With GGA-PBEsol, we obtain for CuAg3Cd2Ge2S2Te6 in P1 (at 4 GPa) (remark: doubtful: this method may have relaxed the cell to another structure than the given one) a volume of 24.9 Å3/atom.